Calculated properties

bare RuO2(110), ordered monolayer of the alcohol C12H26O (R-OH → RO* + H*, R = dodecyl, H* on a surface anion), 5.1 molecules per nm², 2 per cell | r2SCAN+rVV10 on rev-vdW-DF2 geometries (remark: this kind of calculation missed its lab check; r2SCAN+rVV10's magnetism here may be an artefact; such changes were mostly too negative; protons moved, so the layer isn't quite the equation's product; without spin, though the layer may be magnetic) | ΔWF upon coating: -1.33 eV